First-principles data

crystal & case & functional & remark & ¹⁷O quadrupolar coupling constant C_Q [MHz] \\
\hline
amorphous InGaZnO4 of low density (5.53 g/cm³) & O atom (bonded to 1 Ga and 2 Zn at 1.81 to 1.95 Å), defect-free, quenched sample 6 & r2SCAN with semicore states & such values missed their lab check; a learned potential made the glass & 4.28 \\